First-principles data

- GaBi2SbS6, 2D form: HSEsol (remark: doubtful) electron affinity 4.86 eV
- Mg2CaSb2 (P-3m1, #164), (10-11) surface, slab thickness = 17.7 Å: hybrid DFT (HSE06) electron affinity 3.78 eV
- 2H-GaSb, (11-20) surface, slab thickness = 6.5 Å: HSE06@PBE electron affinity 4.25 eV; vs observed: GaSb (zinc blende, F-43m): electron affinity 4.06 eV
- 2H-CdI2 (P-3m1), sheet, 3 layers: HSE06@PBE electron affinity 3.64 eV
- In5P3As2 (I-4m2, #119), (100) surface, slab thickness = 8.4 Å: DFT (r2SCAN) electron affinity 3.88 eV
- In5N2P3 (R3m, #160), (11-20) surface, slab thickness = 7.8 Å: r2SCAN+D3(BJ) electron affinity 4.50 eV
- NbN (I41md), (110) surface, 7.2 Å film: HSE06@PBE electron affinity 2.35 eV
- ScInN2 (Pmmn), (010) surface, 9.0 Å film: RPBE electron affinity 2.37 eV
- PbCl2-type SrF2, (001) surface, slab thickness = 11.1 Å: DFT-PBEsol electron affinity 1.04 eV
- AlInMgO4 (R3m, #160), (11-20) surface, slab thickness = 6.6 Å: DFT-PBEsol electron affinity 4.00 eV
- GeSb2Te4, 2D form: DFT-PBE (remark: doubtful) electron affinity 4.26 eV
- rock-salt MgO, (001) surface, slab thickness = 8.4 Å: HSE03 electron affinity 1.50 eV; vs observed: MgO (rocksalt, Fm-3m): electron affinity 0.85 eV (300 K)
- MoSTe (R3m, #160), 2D form, 2-layer: PBE+D3(BJ) (remark: doubtful) electron affinity 3.28 eV
- AlScN2 (R3m, #160), (11-20) surface, slab thickness = 8.2 Å: DFT-PBE electron affinity 2.34 eV
- delafossite GaCuO2, (11-20) surface, slab thickness = 5.9 Å: B3LYP+D3(BJ) electron affinity 3.29 eV
- wurtzite CdS (P6_3mc, #186), (11-20) surface, slab thickness = 6.2 Å: PBE+D3 electron affinity 3.86 eV; vs observed: CdS (P63mc): electron affinity 4.5 eV
- MgTa2O6 (P42/mnm), (001) surface, 4.6 Å film: PBE0@PBE electron affinity 4.62 eV
- zinc-blende GaN (F-43m), (110) surface, 6.4 Å film: DFT-PBE electron affinity 4.26 eV; vs observed: GaN (P63mc): electron affinity 4.1 eV (n-type)
- Al2Ga3AsSb4 (Imm2, #44), (100) surface, slab thickness = 6.4 Å: hybrid DFT (HSE06) electron affinity 4.56 eV
- ScNbO4 (Pmn21), (100) surface, 8.5 Å film: DFT-PBEsol electron affinity 3.31 eV
- C, Si_C in a sheet, dopant: Si, 1.85%: hybrid DFT (HSE06) (remark: doubtful: the k-mesh, or the interpolation on it, may be too coarse) electron affinity 4.29 eV
- monoclinic Ga2S3, (010) surface, slab thickness = 12.6 Å: PBE0@PBE electron affinity 3.68 eV
- MgCd2ZnS4 (P3m1), (11-20) surface, 6.0 Å film: HSE06@PBE electron affinity 3.39 eV
- Rh2O3(II)-type In2O3, (100) surface, slab thickness = 16.0 Å: DFT-PBEsol electron affinity 5.00 eV; vs observed: In2O3 (Ia-3): electron affinity 4.5 eV
- alpha-SnO, 2D form, 4-layer: DFT (LDA) electron affinity 4.18 eV; vs observed: SnO (P4/nmm): electron affinity 3.8 eV (printed film about 4 nm thick, UPS)
- orthorhombic CaCl2 (Pnnm, #58), (010) surface, slab thickness = 16.2 Å: DFT-PBEsol electron affinity 2.58 eV
- AlAgSeTe (Cc, #9), (010) surface, slab thickness = 8.8 Å: DFT-PBE electron affinity 3.78 eV
- chalcopyrite InCuTe2, (110) surface, slab thickness = 8.7 Å: hybrid DFT (HSE06) electron affinity 3.67 eV
- Al2InN3, (11-20) thin film, ~10 Å thick, indexed on the ordered crystal's axes: DFT-PBE electron affinity 4.08 eV
- ZnMgO2, (11-20) thin film, ~8 Å thick ({110} of the parent cubic lattice): DFT-PBE electron affinity 3.70 eV
- wurtzite AlSb (P6_3mc, #186), (11-20) surface, slab thickness = 6.5 Å: DFT (r2SCAN) electron affinity 4.46 eV; vs observed: AlSb (zincblende, F-43m): electron affinity 3.65 eV
- CdPbTe2 (R3m, #160), 2D form, 1 monolayer: HSE06@PBE electron affinity 4.31 eV